Calculated properties

According to PET-MAD (a learned potential), the Ir Σ11(113) GB with a loose-site vacancy has a segregation energy per defect of -0.106 eV, a boundary energy of 2.42 J/m² and an excess volume of 0.999 Å.

At the PET-MAD (a learned potential) level, a Σ13(510) grain boundary in Mo with C in hole 1 and S for its roomy atom shows a segregation energy per defect of -1.42 eV, a boundary energy of -0.115 J/m² and an excess volume of 1.07 Å.

According to PET-MAD (a learned potential), the S-doped Mo Σ3(112) GB (open and compact sites both substituted, 3-fold cell) has a segregation energy per defect of -0.903 eV, a boundary energy of -0.206 J/m² and an excess volume of 0.798 Å.

At the PET-MAD (a learned potential) level, a Σ13(510) grain boundary in Cu with C in hole 1 and C for its roomy atom, in a 2-fold cell shows a segregation energy per defect of -0.77 eV, a boundary energy of 0.551 J/m² and an excess volume of 0.501 Å.

According to PET-MAD (a learned potential), a (11-22) grain boundary in ruthenium with interstitial oxygen at both site 1 and site 2 has a segregation energy per defect of -0.556 eV, a boundary energy of -0.217 J/m² and an excess volume of 0.808 Å.

At the r2SCAN (VASP, on a learned potential's structure, cutoff ev: 450, mesh ang: 32) level, a Σ3(111) grain boundary in Cu with O at interstitial site 1 shows a segregation energy per defect of -0.314 eV and a boundary energy of -0.892 J/m².

According to PET-MAD (a learned potential), a Σ7(123) tungsten grain boundary with co-segregated interstitial fluorine (site 1) and interstitial oxygen (site 3) in a cell enlarged 2-fold has a segregation energy per defect of -3.42 eV and an excess volume of 0.560 Å.

According to r2SCAN, a Σ9(221) copper bicrystal in a 2-fold cell with a substitutional sulfur impurity at the large-volume boundary site has a segregation energy per defect of -0.627 eV, a boundary energy of 0.605 J/m² and an excess volume of 0.597 Å.

According to PET-MAD (a learned potential), a Σ5 twist (100) grain boundary in Cu with its roomy atom taken out, in a 2-fold cell has a segregation energy per defect of 0.188 eV, a boundary energy of 1.16 J/m² and an excess volume of 0.452 Å.

At the r2SCAN level, a Σ19(331) grain boundary in rhodium with interstitial hydrogen at site 2 and chlorine replacing the host atom at the spacious site shows a segregation energy per defect of -1.40 eV, an excess volume of 1.34 Å and a specific resistance of 0.586 fΩ m².

According to r2SCAN, a Σ5(310) CSL boundary in Mo decorated with B at interstice no. 1 has a segregation energy per defect of -3.82 eV, a boundary energy of -2.05 J/m², an excess volume of 0.468 Å and a specific resistance of 1.449 fΩ m².

At the r2SCAN level, a Σ5(310) CSL boundary in Mo decorated with O at interstice no. 3 shows a segregation energy per defect of -2.23 eV, a boundary energy of -0.438 J/m², an excess volume of 0.603 Å and a specific resistance of 1.223 fΩ m².

At the PET-MAD (a learned potential) level, the S-doped Ru (20-21) GB (substitutional, loose site) shows a segregation energy per defect of -0.108 eV and an excess volume of 0.779 Å.

At the PET-MAD (a learned potential, grain ang: 18, relaxed ang: 13) level, a (11-22) grain boundary in Ru with C in hole 1 shows a segregation energy per defect of -1.00 eV and an excess volume of 0.279 Å.

According to r2SCAN, a Σ5(310) grain boundary in molybdenum with carbon atoms occupying interstices 1 and 3 has a segregation energy per defect of -1.48 eV, a boundary energy of -1.17 J/m², an excess volume of 0.778 Å and a specific resistance of 1.555 fΩ m².

At the PET-MAD (a learned potential) level, a Σ3 (110) twist grain boundary in Mo with a vacancy at the tight site shows a segregation energy per defect of -0.265 eV and an excess volume of 0.533 Å.

At the PET-MAD (a learned potential) level, a Σ9(221) grain boundary in Ir with S at interstitial sites 1 and 2 shows a segregation energy per defect of -1.90 eV and an excess volume of 1.60 Å.

According to r2SCAN (our DFT code, relaxing), a Σ5(310) CSL boundary in W decorated with Cl at interstice no. 2 has a segregation energy per defect of -3.54 eV, a boundary energy of -1.16 J/m² and an excess volume of 1.52 Å.

According to r2SCAN (VASP, on a learned potential's structure, coarse mesh), a Σ11(113) grain boundary in rhodium with boron replacing the host atom at the small-volume site has a segregation energy per defect of -0.4 eV and a boundary energy of -0.0425 J/m².

According to r2SCAN (our DFT code, mesh ang: 32), a Σ5(210) CSL boundary in Co decorated with S at interstice no. 1 has a segregation energy per defect of -1.97 eV and a boundary energy of -0.813 J/m².

At the LDA (VASP, on a learned potential's structure) level, a Σ13(320) grain boundary in Rh with N for its tight atom shows a segregation energy per defect of 0.305 eV and a boundary energy of 1.99 J/m².

At the PET-MAD (a learned potential) level, a Σ5(210) CSL boundary in Cu decorated with Si at interstice no. 1 shows a segregation energy per defect of -0.336 eV, a boundary energy of 0.595 J/m² and an excess volume of 1.03 Å.

At the PET-MAD (a learned potential) level, a Σ3 (111) twin boundary in iridium with boron replacing the host atom at the spacious site shows a segregation energy per defect of -1.05 eV, a boundary energy of -2.57 J/m² and an excess volume of 1.01 Å.